{"compound": "H-terminated Si(111) with one H per top-layer Si atom", "system": "etch step (*Si)SiF3 → *SiF + SiF2(g) (SiF2 leaving; once the site has reacted with 2 HF), 1.15 nm² surface cell", "method": "HSE06-D3(BJ)//r²SCAN+rVV10 with a ωB97M-V cluster correction", "remark": "r2SCAN+rVV10 missed its lab check on barriers", "ΔE‡ [eV]": 2.35, "reverse barrier from the adsorbed products [eV]": 0.95}
{"compound": "perovskite BaSnO3", "system": "(001) film at -3% biaxial strain, space group I4/mcm, pseudocubic axes a ≤ b", "method": "GGA-PBEsol", "remark": "not checked against measurements", "lattice constant a [Å]": 3.999, "length of lattice vector b [Å]": 3.999, "c [Å]": 4.234, "cell volume per formula unit [Å³]": 67.70, "mean octahedron–anion–octahedron bond angle [deg]": 169.6}
{"compound": "the reaction Mo((CH3)3CN)(N(CH3)2)* → Mo(N(CH3)2)* + (CH3)3CN* on Mo(111)", "method": "rev-vdW-DF2", "remark": "this method missed its lab check", "Ea from the adsorbed reactant [eV]": 1.26}
{"compound": "amorphous InGaZnO_x (In/Ga/Zn molar ratio 10/1/1)", "system": "In atom (bonded to 5 O at 2.06 to 2.28 Å), pristine, quenched model 1", "method": "HSE06 on r²SCAN geometries", "remark": "such values missed their lab check, which had only other elements; a learned potential made the glass", "¹¹⁵In quadrupolar coupling constant C_Q [MHz]": 222}
{"compound": "[TaF5(H2O)2] in aqueous solution", "system": "capped octahedral, singlet", "method": "ωB97M-V/SMD//B3LYP-D4 with no outer waters", "HOMO eigenvalue [eV]": -12.648, "lowest unoccupied molecular orbital (LUMO) energy (state may be diffuse) [eV]": 0.664, "implicit solvation energy [kJ mol⁻¹]": -151.8, "total dipole moment [D]": 13.34}
{"compound": "HfO2 (Pca2₁) doped with Ti at 6.25% of the cation sublattice", "system": "(111) layer, +2% biaxial strain, one quasi-random Hf30Ti2O64 structure, lowest polarization-inversion path found with no constraint on the path, 32 formula units", "method": "r²SCAN", "remark": "not checked against measurements", "activation barrier for ferroelectric switching [meV per formula unit]": 43.4}
{"compound": "O-terminated TiN(111) (1 ML of O on the sites of the next N layer, with H on one third of the O atoms)", "system": "surface Ti atom (bonded to 3 O and 3 N; 1.1 Å below the surface's top heavy atom; one of 12 alike)", "method": "r²SCAN on r²SCAN+rVV10 geometries", "remark": "an idealized termination", "Q_Bader of Ti (ground state) [e]": 1.96, "Bader charge on Ti in the core-hole state, including the charge of the hole [e]": 1.58}
{"compound": "N on O's site in amorphous In-Zn oxide (In:Zn = 2:1)", "system": "at an O site originally bonded to Zn at 1.87 Å, In at 2.04 Å, Zn at 2.05 Å", "method": "HISS", "remark": "a learned potential made the glass; not checked against measurements, and a related check on crystals missed; one site in one model", "incorporation energy of ½N2 into the O vacancy (initial charge 0, final charge -1, Fermi energy at the CBM, negative if exothermic) [eV]": 1.47, "incorporation energy of ½N2 into the O vacancy (initial charge +2, final charge -1, Fermi energy at the CBM, negative if exothermic) [eV]": -0.20}
{"compound": "otherwise H-covered Si(001)-2×1", "system": "reaction SiH3Cl(g) → SiH3* + Cl* (dissociative adsorption) at neighbouring atoms of two dimers in one row (bare Ge and bare Ge), 2.36 nm² cell", "method": "transition-state theory on HSE06-D3(BJ)//r²SCAN+rVV10", "remark": "r2SCAN+rVV10 missed its lab check on barriers", "log10 k_ads→TS (k in s⁻¹) at 800 °C": 11.4, "log10 k_ads→TS (k in s⁻¹) at 1000 °C": 11.4}
{"compound": "a-InZnO (In:Zn = 1:3)", "system": "O atom (bonded to 2 In and 2 Zn; 3.13 Å from the defect) at an O vacancy (charge +2; the missing O was bonded to 4 In; nearest metals In at 2.2 Å, In at 2.5 Å, In at 2.6 Å, In at 2.6 Å and Zn at 2.9 Å)", "method": "HSE06 on r²SCAN geometries", "remark": "such values missed their lab check; a learned potential made the glass", "C_Q (e²qQ/h) of ¹⁷O [MHz]": 2.80}
{"compound": "pristine (101) facet of anatase TiO2", "system": "etch step CHF3(g) → CHF2 (on 1 O and 1 Ti) + F (on 1 Ti) (CHF3 breaking its C-F bond), 1.16 nm² surface cell", "method": "r²SCAN+rVV10", "remark": "not checked against measurements", "reaction barrier with respect to the adsorbed reactant [eV]": 1.59, "transition-state energy relative to the separated reactants [eV]": 1.06, "energy barrier for the back reaction [eV]": 2.39, "effective activation energy Ea,eff (largest uphill climb from any state to a later one) [eV]": 1.59}
{"compound": "W(110) with 0.9 F per nm² on its terrace", "system": "etch step *WO + *F → WOF(g) (the W is an adatom, and takes F from the terrace), 1.13 nm² cell", "method": "rev-vdW-DF2//r²SCAN+rVV10", "remark": "not checked against measurements; the open-shell product is less sure", "overall barrier including desorption (largest rise from any state to a later one) [eV]": 6.35}
{"compound": "amorphous InGaZnO_x (In/Ga/Zn molar ratio 2/2/1)", "system": "O atom (bonded to 3 In and 1 Zn; 3.62 Å from the defect) at interstitial H (charge +1; as a hydroxyl; nearest metals Ga at 2.5 Å, In at 2.7 Å, Ga at 2.8 Å, Zn at 2.8 Å and In at 2.9 Å)", "method": "r²SCAN", "remark": "such values missed their lab check; a learned potential made the glass", "C_Q (e²qQ/h) of ¹⁷O [MHz]": -2.57, "electric-field-gradient (EFG) asymmetry η": 0.55}
{"compound": "product complex of the gas-phase ligand exchange RhCp(CO)2 + AlH3 → RhH(CO)2 + AlH2Cp", "system": "in the singlet electronic state", "method": "PW6B95-D3(BJ)//ωB97X-D3(BJ)", "remark": "not checked against measurements", "enthalpy change from the free reactants at 298 K [kJ mol⁻¹]": -103.1}
{"compound": "SrZrO3 (perovskite, 8 f.u. cell, 2 Ba in place of Sr)", "system": "single stress-free SQS, space group P21/m, pseudocubic axes a ≤ b ≤ c, single-domain response at 0 K and constant strain", "method": "GGA-PBEsol", "remark": "the same calculation in r2SCAN+rVV10 missed its lab check", "average total (electronic + ionic) dielectric constant": 41.4, "static εr (E ∥ a)": 42.8, "zero-frequency dielectric constant for E ∥ b": 44.0, "εc(0)": 37.3}
{"compound": "gas-phase reaction Ag(NMe2) → Ag + NMe2", "method": "a collision-limit estimate on r²SCAN-D4//PBE0-D3(BJ)", "remark": "not checked against measurements", "log10 of an upper bound on the high-pressure rate constant in s⁻¹ at 200 °C": 4.4, "log10 of an upper bound on the high-pressure rate constant in s⁻¹ at 300 °C": 6.5, "log10 of an upper bound on the high-pressure rate constant in s⁻¹ at 400 °C": 7.9}
{"compound": "gas-phase reaction e + BF2(OH) → BF(OH) + F⁺ + 2e", "method": "B2GP-PLYP-D3(BJ)//ωB97X-D3(BJ)", "remark": "not checked against measurements", "thermochemical reaction threshold ΔE(0 K) [eV]": 24.56}
{"compound": "a free-standing (011) film of 8 cation layers cut from polar orthorhombic (Pca21) ZrO2", "system": "polar axis c, with 1 × (F⁻ added on the positive face and O replaced by F on the negative face) per 38 Å² cell", "method": "r²SCAN+rVV10", "remark": "not checked against measurements", "relative polar displacement (film center/bulk, along P_bulk) [%]": 106, "magnitude of the lateral cation–anion polar displacement at the film's mid-thickness [Å]": 0.216, "mid-film polar displacement δz (cations relative to anions, z toward the positive face) [Å]": 0.218}
{"compound": "diamond (carbon)", "system": "boron at an interstitial site, neutral charge state, 1 unpaired electron, defect concentration 1 × 10²⁰ cm⁻³, T = 300 K, RTA", "method": "r²SCAN + T-matrix and Boltzmann transport", "remark": "this method missed its lab check; leaves out scattering by the defect's spin or reorientation", "frequency below which phonons contribute 50% of κL [THz]": 5.4, "phonon mean free path at 50% cumulative thermal conductivity [nm]": 1800}
{"compound": "IGZO (InGaZnO4)", "space_group": "P2/m", "system": "zinc vacancy paired with hydrogen at an interstitial site, Ga and Zn ordered in rows, charge 0, spin 1/2, about C1 symmetry, nucleus: Zn with 4 O at 1.97 to 2.00 Å, 2.0 Å from the atom with the most spin", "method": "DD-PBE0 on HSE06 geometries", "remark": "this charge is never the stable one", "zinc-67 nuclear quadrupole coupling constant (NQCC) [MHz]": 10.4, "integrated spin magnetization in the atom's Voronoi volume [electrons]": 0.000}
{"compound": "gaseous GaMe3(NCMe)⁺", "system": "doublet, cation of: (acetonitrile)trimethylgallium", "method": "ωB97X-D3(BJ)", "ZPE correction [eV]": 4.168}
{"compound": "GaAs(100)-(2×2), ending in As-S pairs", "system": "surface As atom (bonded to S and 2 Ga; level with the surface's top heavy atom; one of 4 alike)", "method": "PBEsol ΔSCF on r²SCAN+rVV10 geometries", "remark": "its lab check passed, but had no case like this; its calibration, in a metal, may not carry over", "As 3d5/2 binding energy (referenced to the vacuum level, calibrated to one measured line) [eV]": 46.41}
{"compound": "titanium (Ti)", "space_group": "P63/mmc", "system": "shear plane (0001), shear direction [2-1-10], remaining stresses zero", "method": "r²SCAN", "remark": "not checked against measurements; in r2SCAN the structure is unstable, or nearly so, even before it's strained; sensitive to the electronic smearing; earlier instabilities weren't tested", "critical engineering shear strain at the stress peak [%]": 17.5}
{"compound": "uncovered Ru(0001) surface", "system": "reaction Ti(NMe2)3* → Ti(NMe2)2* + NMe2* (further dissociation; following Ti(NMe2)4 → Ti(NMe2)3* + NMe2*; the grafted Ti is bonded to three Ru of the surface), 1.01 nm² surface cell", "method": "rev-vdW-DF2//r²SCAN+rVV10", "remark": "not checked against measurements", "forward reaction barrier, Ea,fwd [eV]": 0.65, "activation energy for the back reaction [eV]": 0.09}
{"compound": "amorphous InGaZnO_x (In/Ga/Zn molar ratio 2/3/1)", "system": "O atom (of a hydroxyl; neighbours Zn at 1.96 Å (which has 4 O), In at 2.20 Å (4 O), In at 2.23 Å (6 O); H at 0.992 Å; 0.99 Å from the defect) at interstitial H (charge -1; as a hydroxyl; nearest metals Zn at 2.5 Å, Ga at 2.6 Å, In at 2.8 Å, In at 2.9 Å and In at 3.0 Å)", "method": "LAK on r²SCAN geometries", "remark": "such values missed their lab check; a learned potential made the glass; metals trap two of the electrons, and in HSE06 such forms are almost never as stable as charge +1; includes a lasting rearrangement of the glass", "C_Q (e²qQ/h) of ¹⁷O [MHz]": -4.97, "electric-field-gradient (EFG) asymmetry η": 0.11}
{"compound": "MoO2Cl2/a-HfO2 (6.7 F nm⁻²)", "system": "non-dissociative adsorption, θ = 0.84 nm⁻²", "method": "RPBE-D3//r²SCAN+rVV10", "remark": "not checked against measurements; one small patch, and a learned potential made the glass; the surface is metastable, as it has a lower form; at best metastable, as a reacted form is lower in r2SCAN+rVV10", "energy of adsorption, negative when adsorption is favorable [eV]": -0.90}
{"compound": "cubic boron arsenide", "space_group": "F-43m", "system": "substitutional copper impurity at the boron site", "method": "HSE", "remark": "less sure for a partly filled d or f shell; this method missed its lab check", "charge-state transition level (0/+1) referenced to the VBM [eV]": 0.14, "charge-state transition level (0/+1) under the CBM [eV]": 1.69, "charge-state transition level (-1/0) referenced to the VBM [eV]": 0.55, "charge-state transition level (-1/0) under the CBM [eV]": 1.28, "charge-state transition level (-2/-1) referenced to the VBM [eV]": 1.21, "charge-state transition level (-2/-1) under the CBM [eV]": 0.62}
{"compound": "isolated Ru adatom on Mg(0001)", "method": "transition-state theory on PBEsol with r²SCAN+rVV10's prefactor", "remark": "the same calculation in r2SCAN+rVV10 missed its lab check on barriers; the adatom is metastable, as it's lower once it enters or rearranges the surface; functionals disagree on its spin", "hopping rate per path in the easiest direction at 25 °C [s⁻¹]": 6.4e+10}
{"compound": "brookite TiO2 with 2 Sr for Ti and 2 O vacancies in 8 formula units", "system": "most stable configuration found, fully relaxed cell, P21 symmetry", "method": "HSE06 on r²SCAN+rVV10 geometries", "remark": "not checked against measurements; the brookite cell is probably only metastable; the brookite cell is partly reconstructed; the brookite cell's phonons weren't tested", "calculated band gap [eV]": 4.49}
{"compound": "gaseous In(EtCp)Me2⁻", "system": "doublet, rearranged, anion of: (ethylcyclopentadienyl)dimethylindium", "method": "ωB97X-D3(BJ)", "charge on the In atom from Hirshfeld population analysis (HPA) [e]": 0.22, "Hirshfeld spin on In": 0.68}
{"compound": "*CH3CH → *CH2CH + *H on t-WSi2(112) (tetragonal phase, Si-terminated)", "method": "rev-vdW-DF2", "d(C–H) at the transition state for the bond being cleaved [Å]": 1.67, "imaginary frequency of the transition state (magnitude, rigid slab) [cm⁻¹]": 959, "Q_ads^TS (Bader, net) [e]": -1.16, "zero-point energy contribution to the forward activation barrier [eV]": -0.16}
{"compound": "gas-phase dipolar dissociation e⁻ + RuI → Ru⁺ + I⁻ + e⁻", "method": "ωB97M-V//ωB97X-D3(BJ)", "remark": "not checked against measurements; includes a large, rough spin-orbit shift; an atom's spin-orbit lowering may be too small", "thermochemical reaction threshold ΔE(0 K) [eV]": 6.68}